{"formula": "one HCl molecule on freestanding 1H-MoS2 monolayer with a one-ring vacancy cluster of three Mo and three S atomic columns", "case": "dissociatively chemisorbed", "xc": "r2SCAN+rVV10", "remark": "one such state, which may not be the lowest", "maximum atomic displacement Δr_max within the membrane [Å]": 0.41, "M_tot (spin) [μB]": 2}